Simulation summary

## amorphous In-Ga-Zn oxide (In:Ga:Zn = 2:3:1), O atom (bonded to 3 Ga; 1.86 Å from the defect) at an O vacancy holding two H (charge +2; as one H on metal and a hydroxyl; the missing O was bonded to 1 In and 2 Ga; nearest metals Ga at 1.9 Å, In at 1.9 Å, Ga at 3.1 Å, Ga at 3.2 Å and Ga at 3.6 Å)
r2SCAN results
remark: such values missed their lab check; a learned potential made the glass; includes a lasting rearrangement of the glass; the sign means little, as η is near 1
quadrupole coupling C_Q of ¹⁷O: 2.78 MHz
field-gradient asymmetry η: 0.95

## a-Ga-Zn-O (cation ratio Ga:Zn = 1:1), O atom (bonded to 2 Ga and 2 Zn; 2.71 Å from the defect) at an O vacancy holding one H (charge -1; as H on metal; the missing O was bonded to 2 Ga and 1 Zn; nearest metals Zn at 1.7 Å, Ga at 1.7 Å, Ga at 2.1 Å, Zn at 3.4 Å and Ga at 3.5 Å)
HSE06 on r²SCAN geometries results
remark: such values missed their lab check; a learned potential made the glass; metals trap two of the electrons
quadrupole coupling C_Q of ¹⁷O: -2.59 MHz

## a-Ga-Zn-O (cation ratio Ga:Zn = 1:2), O atom (bonded to 3 Ga; 2.34 Å from the defect) at an O vacancy holding one H (charge +1; as H on metal; the missing O was bonded to 2 Ga and 1 Zn; nearest metals Ga at 2.1 Å, Zn at 2.3 Å, Ga at 2.4 Å, Ga at 3.0 Å and Zn at 3.2 Å)
LAK on r²SCAN geometries results
remark: such values missed their lab check; a learned potential made the glass; includes a lasting rearrangement of the glass
quadrupole coupling C_Q of ¹⁷O: 5.23 MHz

## a-In-Ga-O (cation ratio In:Ga = 1:5), O atom (bonded to 2 In and 2 Ga at 1.91 to 2.41 Å), pristine, quenched model 4
LAK on r²SCAN geometries results
remark: such values missed their lab check; a learned potential made the glass; the sign means little, as η is near 1
quadrupole coupling C_Q of ¹⁷O: -1.84 MHz

## Ga2O3 (amorphous), O atom (bonded to 3 Ga at 1.83 to 2.16 Å), pristine, quenched model 6
LAK on r²SCAN geometries results
remark: such values missed their lab check; a learned potential made the glass
quadrupole coupling C_Q of ¹⁷O: 4.20 MHz

## underdense amorphous InGaZnO4 of density 5.24 g/cm³, O atom (bonded to 1 In, 1 Ga and 1 Zn; 2.32 Å from the defect) at interstitial H (charge +1; as a hydroxyl; nearest metals Zn at 2.5 Å, Zn at 2.6 Å, Ga at 3.3 Å, Zn at 3.4 Å and In at 3.4 Å)
HSE06 on r²SCAN geometries results
remark: such values missed their lab check; a learned potential made the glass; includes a lasting rearrangement of the glass
quadrupole coupling C_Q of ¹⁷O: 2.36 MHz

## amorphous In-Ga-Zn-O (In:Ga:Zn = 1:3:2), O atom (bonded to 2 Ga and 2 Zn at 1.83 to 2.24 Å), pristine, quenched model 8
r²SCAN with semicore states results
remark: such values missed their lab check; a learned potential made the glass
quadrupole coupling C_Q of ¹⁷O: 2.72 MHz

## amorphous In-Ga-Zn oxide (In:Ga:Zn = 1:3:6), O atom (bonded to 1 Ga and 3 Zn; 3.16 Å from the defect) at an O vacancy (charge +2; the missing O was bonded to 2 Ga and 1 Zn; nearest metals Ga at 2.0 Å, Zn at 2.5 Å, Zn at 3.1 Å, Ga at 3.2 Å and Zn at 3.4 Å)
r2SCAN results
remark: such values missed their lab check; a learned potential made the glass; includes a lasting rearrangement of the glass
quadrupole coupling C_Q of ¹⁷O: 3.57 MHz
field-gradient asymmetry η: 0.25

## amorphous In-Ga-Zn oxide (In:Ga:Zn = 1:1:4), O atom (bonded to 4 Zn; 3.08 Å from the defect) at interstitial H (charge -1; as H on metal; nearest metals Zn at 1.6 Å, Ga at 2.2 Å, Ga at 2.6 Å, Ga at 3.0 Å and Zn at 3.1 Å)
LAK on r²SCAN geometries results
remark: such values missed their lab check; a learned potential made the glass; usually not the lowest form at this charge; includes a lasting rearrangement of the glass
quadrupole coupling C_Q of ¹⁷O: -2.29 MHz

## amorphous Ga-Zn oxide (Ga:Zn = 1:5), O atom (bonded to 1 Ga and 3 Zn; to 1 Ga and 2 Zn without the defect; 3.26 Å from the defect) at an O vacancy holding one H (charge -1; as H on metal; the missing O was bonded to 4 Zn; nearest metals Zn at 1.6 Å, Zn at 1.8 Å, Zn at 2.1 Å, Zn at 2.3 Å and Zn at 3.1 Å)
r2SCAN results
remark: such values missed their lab check; a learned potential made the glass; it may ionize in a larger cell; metals trap two of the electrons, and in HSE06 such forms are almost never as stable as charge +1; the sign means little, as η is near 1
quadrupole coupling C_Q of ¹⁷O: -2.27 MHz
field-gradient asymmetry η: 0.90

## amorphous In-Ga-Zn-O (In:Ga:Zn = 10:1:1), O atom (bonded to 2 In and 1 Ga; 2.87 Å from the defect) at an O vacancy holding one H (charge +1; as H on metal; the missing O was bonded to 2 Ga and 1 Zn; nearest metals Ga at 1.8 Å, Zn at 1.9 Å, Ga at 2.8 Å, Ga at 3.2 Å and In at 3.5 Å)
r2SCAN results
remark: such values missed their lab check; a learned potential made the glass
quadrupole coupling C_Q of ¹⁷O: 4.78 MHz
field-gradient asymmetry η: 0.30

## a-In-Zn-O (cation ratio In:Zn = 1:1), O atom (bonded to 1 In and 2 Zn; 3.41 Å from the defect) at an O vacancy with one H 2.0 Å away (charge -1; as H on metal; the missing O was bonded to 1 In and 3 Zn; the metals nearest to the vacant site are In at 1.6 Å, Zn at 1.9 Å, Zn at 2.1 Å, Zn at 2.6 Å and Zn at 3.3 Å)
HSE06 on r²SCAN geometries results
remark: such values missed their lab check; a learned potential made the glass; it may ionize in a larger cell; metals trap two of the electrons, and in HSE06 such forms are almost never as stable as charge +1
quadrupole coupling C_Q of ¹⁷O: 2.57 MHz

## amorphous In-Ga-Zn-O (In:Ga:Zn = 5:1:3), O atom (bonded to 2 In and 1 Zn; 3.08 Å from the defect) at an O vacancy (charge +2; the missing O was bonded to 2 In and 2 Zn; nearest metals Zn at 2.4 Å, In at 2.6 Å, Zn at 2.6 Å, In at 2.7 Å and In at 3.3 Å)
LAK on r²SCAN geometries results
remark: such values missed their lab check; a learned potential made the glass; includes a lasting rearrangement of the glass
quadrupole coupling C_Q of ¹⁷O: 4.59 MHz

## a-In-Ga-O (cation ratio In:Ga = 1:2), O atom (bonded to 2 In and 1 Ga; to 1 In and 2 Ga without the defect; 3.30 Å from the defect) at an O vacancy with two H 3.5 and 4.1 Å away (charge 0; as two H on metals; the missing O was bonded to 1 In and 2 Ga; the metals nearest to the vacant site are Ga at 2.0 Å, In at 2.0 Å, Ga at 2.3 Å, In at 3.0 Å and In at 3.5 Å)
r2SCAN results
remark: such values missed their lab check; a learned potential made the glass
quadrupole coupling C_Q of ¹⁷O: 5.29 MHz
field-gradient asymmetry η: 0.80

## a-In-Ga-O (cation ratio In:Ga = 1:1), O atom (bonded to 2 In and 1 Ga at 1.86 to 2.12 Å), pristine, quenched model 8
r²SCAN with semicore states results
remark: such values missed their lab check; a learned potential made the glass
quadrupole coupling C_Q of ¹⁷O: 3.62 MHz

## amorphous In-Ga-Zn oxide (In:Ga:Zn = 2:1:3), O atom (bonded to 2 In, 1 Ga and 1 Zn; 3.47 Å from the defect) at an O vacancy with two H 3.6 and 3.9 Å away (charge +2; as one H on metal and a hydroxyl; the missing O was bonded to 1 In and 3 Zn; the metals nearest to the vacant site are Zn at 1.7 Å, Zn at 2.2 Å, Zn at 2.2 Å, In at 2.5 Å and Zn at 3.0 Å)
LAK on r²SCAN geometries results
remark: such values missed their lab check; a learned potential made the glass
quadrupole coupling C_Q of ¹⁷O: -2.60 MHz